When a surface O atom (bonded to H and 2 Hf; accepting an H bond from O; 0.2 Å below the adsorbate-free surface's top heavy atom) beside reacted HF (split into F (on Hf) and H (on O)) on hydroxylated (001) face of monoclinic-phase HfO₂ bearing 7.6 bridging OH groups per square nanometer (coverage = 0.95/nm2) is calculated with r2SCAN on r2SCAN+rVV10 geometries (remark: other products may be lower), the ground-state QTAIM charge of O is -1.33 e and the final-state Bader charge of O, including the core-hole charge is -0.85 e.